Calculated properties

GW (G₀W₀@PBE) gives HScO2 [Pmn21] a computed smallest direct gap of 6.937 eV.

MACE-MPA-0 (machine-learned potential) gives Ba2PbZrO6 [P4/mmm] a lowest optical phonon at the zone centre (negative if imaginary) of -60.67 cm⁻¹.